First-principles data

Within r2SCAN+rVV10, Pb5ZrTi4O15 [Cmm2, orthorhombic] is found to have a magnetic moment per atom of 0.00 Bohr magnetons per atom.
Within r2SCAN+rVV10, the (2 1 1) face of CsCl-type TbBi is found to have a γ_surf of 0.70 J/m^2.